formula, space group, method, result
monoclinic Sr2CaPbBr8, P2/m, r²SCAN+rVV10, Ca quadrupolar coupling constant C_Q (absolute value) 0.610 MHz; highest NQR transition frequency for Ca 0.118 MHz; electric field gradient V_zz at Pb 5.55 ×10²¹ V/m²; quadrupole asymmetry parameter for lead 0.60
monoclinic Ca3B2N4, C2/m, r²SCAN, minimum B–N interatomic distance 1.33 Å; minimum Ca–N interatomic distance 2.32 Å
triclinic C15H13ClN4O4, P-1, r²SCAN+rVV10, m_e* (DOS) 5.6 m_0; N_C (300 K) 3.3e+20 per cm³; energy of the next conduction band above the lowest one 0.06 eV; effective mass (holes) 4.8 m_0; valence-band density-of-states effective mass 8.1 m_0; effective density of states at the valence band edge at 300 K 5.8e+20 per cm³
cubic CaLaZn4, F-43m, r²SCAN, mean atoms-in-molecules (AIM) basin volume for Ca 14.3 Å^3; mean atoms-in-molecules (AIM) basin volume for La 24.3 Å^3; mean atoms-in-molecules (AIM) basin volume for Zn 20.9 Å^3